DFT results

Ti4NbW3Cu4 [P-1], 10 GPa by PET-OMat-S (machine-learned potential) => cell volume per atom 14.2 Å3/atom
Ga5H9 [I4mm], 2 GPa by G0W0+BSE => optical transition energy (median) 5.319 eV
VRe [Imma] by LDA => cell volume per atom 13.4 Å3/atom
Ir3AlB [R-3m], using the Ir3InB cell parameters by r2SCAN => mean nearest-neighbor separation 2.245 Å, ⟨d⟩ from the Al site to its 10 NNs 2.834 Å
NiPdSn2S6 [Cm] by SCAN0 => theoretical E_g^dir 3.257 eV
SrCu2BiF8 [P-1] by PBEsol => max. atomic spin moment m_s 0.413 Bohr magnetons
ZrMoSi [Pnma], (100) in-plane biaxial strain of -2% by GAM => average DOS within approximately ±0.4 eV of the Fermi level 0.460 states/eV per atom, strain energy per atom 18.09 meV/atom, average in-plane stress (tensile positive) -8.497 GPa
LTO La2CuO4, (001) in-plane biaxial strain of +2%, no out-of-plane cell relaxation by WC => theoretical band gap 0.00 eV
UAuCu4 [F-43m] by PBEsol => a 7.019 Å, theoretical density 13.24 g/cc, mean nearest-neighbor separation 2.613 Å, shortest U–neighbor distance in the first coordination shell 2.912 Å, longest center-to-vertex distance in the U coordination polyhedron 3.039 Å [experimental value: a = 7.079 Å (AuBe5 type, annealed 8 days at 727 C, X-ray diffraction)]
Pb2SnMg2Se5 [I4mm] by r2SCAN => conduction-band effective mass 0.16 m_e
Rb3KZn2Pb2 [Pm], (001) in-plane biaxial strain of -2.25%, no out-of-plane cell relaxation by PBEsol => hole effective mass (harmonic mean over directions) 1.043 m_e, strain energy per atom 3.881 meV/atom, average in-plane stress (tensile positive) -0.695 GPa
Y3HfO [Pm-3m] by r2SCAN => Poisson's ratio ν_H in the Hill approximation 0.326
Co2Ag2Ir3 [Cm], (001) in-plane biaxial strain of -1.6% by PBEsol => total magnetic moment per atom 0.54 μB per atom
BaMg5Ni2 [Immm] by MACE-MPA-0 (machine-learned potential) => bulk elastic modulus 35 GPa
Ba3Ga2O6 [I4/mmm] by SevenNet-l3i5+D3(BJ) (machine-learned potential) => softest optical mode frequency at q = 0 (negative if unstable) 62.97 cm⁻¹
Ti3CoPt2Si3 [P3m1] by PBEsol => cell volume per atom 16.0 Å3/atom
BaTi2ZrO6 [P4/mmm] by SevenNet-0 (machine-learned potential) => cell volume per atom 12.3 Å3/atom
H6SeSBr2 [R3m], (0001) in-plane biaxial strain of +0.5% by HSE06+BSE => lowest direct exciton binding energy 0.742 eV, optical gap (lowest bright exciton) 4.852 eV, n at 589 nm including e–h interaction 2.251
SbB2NAs2 [Imm2] by vdW-DF-C09 => average DOS within approximately ±0.2 eV of the Fermi level 0.234 states/eV per atom
RuPd2NiSi4 [Pm] by LAK => average DOS within approximately ±0.2 eV of the Fermi level 0.204 states/eV per atom
Sr2Mg2SiGe [Ima2] by PBEsol => bulk elastic modulus 44 GPa
Ca2CuAgMnO2S2 [I-4m2] by HSE06 => theoretical band gap 0.00 eV
V3Mn4Si [Pmmm] by MACE-MPA-0 (machine-learned potential) => softest optical mode frequency at q = 0 (negative if unstable) 143.4 cm⁻¹
NiRu7 [Fm-3m] by HSE06 => average DOS within approximately ±0.2 eV of the Fermi level 0.598 states/eV per atom